r2SCAN with the coupling to phonons predicts that ThPtGa (P-62m) has an electronic heat capacity coefficient γel (r2SCAN functional) of 3.66 mJ/(mol K²). DFT (r2SCAN) gives CaP2 (I4_122) a G-modulus of 5 GPa and an E of 14 GPa.